strained Si(001)-2x1:Cl (−1.5% in-plane, negative for compression), reaction SiCl2(g) + Cl* → SiCl3* (insertion in a surface bond) at a surface Si atom, lateral cell area of 2.29 nm²
functional: transition-state theory on r2SCAN+rVV10
remark: not checked against measurements
log10 of the reaction rate per free site in s⁻¹ from the gas at 1 Torr and 400 °C: -0.1
log10 of the reaction rate per free site in s⁻¹ from the gas at 1 Torr and 600 °C: 0.2
log10 of the reaction rate per free site in s⁻¹ from the gas at 1 Torr and 800 °C: 0.5
log10 of the reaction rate per free site in s⁻¹ from the gas at 1 Torr and 1000 °C: 0.7
base-10 logarithm of the rate constant (s⁻¹) at 400 °C, with the adsorbed state as the initial state: 8.8
base-10 logarithm of the rate constant (s⁻¹) at 600 °C, with the adsorbed state as the initial state: 9.4